r2SCAN+rVV10 run on a-Si0.5N0.5:H (8 at.% H, 2.984 g/cm3) (remark: a learned potential made the glass) finished: harmonic specific heat at 100 K = 0.172 J/(g K), harmonic specific heat at 150 K = 0.328 J/(g K), harmonic specific heat at 200 K = 0.474 J/(g K), harmonic specific heat at 250 K = 0.602 J/(g K), harmonic specific heat at room temperature = 0.710 J/(g K), harmonic specific heat at 400 K = 0.872 J/(g K)